| Formula | Space group | Case | Theory | Remark | Result | experiment |
|---|---|---|---|---|---|---|
| monoclinic C₅H₂N₃Cl | No. 8 | - | r2SCAN+D4 | - | average volume per atom 12.9 Å³ per atom | - |
| NaFeP | P4/nmm | - | DFT (r2SCAN) | - | G 38 GPa; elastic modulus (E) 91 GPa | - |
| CaMnNi2P2 | P-3m1 | - | DFT (r2SCAN) | - | average volume per atom 14.7 Å³ per atom | - |
| cubic Mg₂RuPt | No. 225 | - | DFT (r2SCAN) | - | mass per unit volume 9.50 g/cm3; decomposition energy (negative if stable) 204 meV atom⁻¹; cohesive energy of the solid 4.20 eV per atom; DOS at the Fermi level 0.59 per eV per atom | - |
| BaAg2SnS4 | I222 | - | hybrid DFT (HSE06) | - | calculated band gap E_g 1.40 eV | band gap = 1.88 eV (orthorhombic, single crystal) |
| tetragonal YAg₃ | No. 139 | - | DFT (r2SCAN) | - | calculated band gap E_g 0.00 eV | - |
| Sr2MnReO6 | I4/mmm | - | DFT (r2SCAN) | - | average volume per atom 12.4 Å³ per atom | - |
| Tm3Sc4S8 | R-3m | - | DFT-PBE | - | G 55 GPa; elastic modulus (E) 136 GPa | - |
| hexagonal LiMn₆Ge₄Bi₂ | No. 191 | - | DFT (r2SCAN) | - | maximum on-site magnetic moment 3.71 Bohr magnetons; μ_0M_s 0.00 T; magnitude of the spin polarization at the Fermi level 0.0 %; min(E_non-FM) − E_FM -9.3 meV per magnetic atom | - |
| tetragonal KLiMg₂As₂ | No. 129 | - | r2SCAN+rVV10 | - | E_form -0.85 eV per atom | - |
| orthorhombic SnSO₄ | No. 20 | - | DFT-PBE | - | calculated band gap E_g 3.79 eV | - |
| triclinic CaCO₃ | No. 2 | spin-unpolarized | r2SCAN+rVV10 | - | E_form -2.47 eV per atom | CaCO3 (calcite, R-3c): formation enthalpy = -1206.9 kJ/mol (298 K) |
| orthorhombic YAu₃ | No. 59 | - | DFT (r2SCAN) | - | average volume per atom 19.8 Å³ per atom | - |
| cubic NaPtZn₂ | No. 225 | - | DFT (r2SCAN) | - | bulk modulus B_0 99 GPa | - |
| orthorhombic HgCdAsBr | No. 51 | - | r2SCAN+rVV10 | - | E_form -0.42 eV per atom | - |
| KTlCr2F6 | I422 | - | r2SCAN+U | - | E_form -2.65 eV per atom | - |
| monoclinic Ca₂Ni₂B | No. 15 | - | DFT (r2SCAN) | - | G 23 GPa; elastic modulus (E) 61 GPa | - |
| triclinic UZrO₄ | No. 2 | - | DFT (r2SCAN) | - | average volume per atom 13.0 Å³ per atom | - |
| tetragonal EuPd₂Bi₂ | No. 129 | - | r2SCAN+rVV10 | - | calculated band gap E_g 0.00 eV | - |
| rhombohedral CsNaSc₂S₄ | No. 166 | - | r2SCAN+rVV10 | - | average volume per atom 22.7 Å³ per atom | - |
| rhombohedral LiNiRhCl₆ | No. 146 | - | DFT (r2SCAN) | the magnetic order is undecided | magnetic moment 0.22 μB per atom | - |
| LiMo2O4 | P4122 | - | r2SCAN+U | - | maximum on-site magnetic moment 1.69 Bohr magnetons; μ_0M_s 0.00 T; min(E_non-FM) − E_FM -100 meV per magnetic atom | - |
| delafossite LuAgO₂ | - | - | hybrid DFT (HSE06) | - | calculated E_g (direct) 4.34 eV | - |
| TiTa3Nb3Mo | Pmm2 | - | r2SCAN+rVV10 | - | E_form -0.01 eV per atom | - |